TaRu6Ga5 in Cmmm
functional: r2SCAN
lattice constant a: 4.292 Å
lattice constant b: 12.80 Å
lattice constant c: 6.056 Å
density: 11.34 g/cm³
mean distance to the nearest neighbour: 2.593 Å
shortest distance between two atoms: 2.568 Å

LuLaO2 in R-3m, neutral oxygen-site vacancy, 28-atom supercell
functional: v2-sregTM
density of states within about 0.4 eV of the Fermi level: 0.273 states/eV per atom

NbPd7 in I4/mmm
functional: PET-MAD-S 1.6 (machine-learned potential)
formation energy: -0.31 eV per atom

RbCaF3 in P4/mbm
functional: PET-MAD-S 1.6 (machine-learned potential)
bulk modulus: 53 GPa
measured: RbCaF3 (cubic perovskite, Pm-3m): bulk modulus 50.33 GPa (298 K, adiabatic, from single-crystal elastic constants, ultrasonic pulse)

Sn5Ge7 in P3m1, substitutional boron on the germanium site (site 1 of 7), 1 out of 21
functional: LDA
theoretical gap between filled and empty levels: 0.000 eV

Zr6CuTe2(10-10) surface in P-62m, 13.1 Å thick layer
functional: HSE06
density of states within about 0.2 eV of the Fermi level: 0.873 states/eV per atom

TiVCrMn(110) surface in P4mm, 10.2 Å thick layer
functional: HSE12s
remark: doubtful: it includes the strain energy of another functional's geometry
surface energy: 2.92 J/m²

Rh2AgSi in P4/mmm, Ge substituting for Si, 1 in 8
functional: HISS
density of states within about 0.4 eV of the Fermi level: 0.307 states/eV per atom

Cs2Li2TiO4 in P-1, neutral O vacancy (site 2 of 4), 36-atom cell, from the pure elements
functional: r2SCAN+D3(BJ)-ATM
remark: doubtful: it includes the strain energy of another functional's geometry
formation energy: 6.23 eV

α-GaN, substitutional rhenium on the gallium site, doped with 2.78% rhenium
functional: sX-LDA
theoretical widest gap near the Fermi level: 2.143 eV
theoretical gap between filled and empty levels: 0.637 eV
net spin moment of the cell: 0.000 μB
largest spin moment on one atom: 0.002 μB
measured: undoped GaN (wurtzite, P63mc): band gap 3.4 eV (at Γ)

Zr5Ru in C2/m
functional: rev-vdW-DF2
density of states within about 0.4 eV of the Fermi level: 1.161 states/eV per atom

K8Au4P2BiSb in Imm2
functional: r2SCAN
energy of mixing from K4Au2PBi and K4Au2PSb in the Amm2 structure: 0.132 meV/atom

LiH2N in C2/c
functional: HSE06+D3
remark: doubtful: two programs disagree under rVV10
lattice constant b: 10.27 Å

CaCu2Si in P63/mmc
functional: WC
density of states within about 0.2 eV of the Fermi level: 0.367 states/eV per atom

MnIr4 in I4/m, (110) surface, 12.7 Å film
functional: HSE06
remark: not the ground state
magnetic moment: 0.84 μB per atom

Nb2Mn3Al(10-10) surface in P63/mmc, 12.5 Å thick layer
functional: PBEsol
density of states within about 0.2 eV of the Fermi level: 1.231 states/eV per atom
spin polarisation near the Fermi level: 31.79 %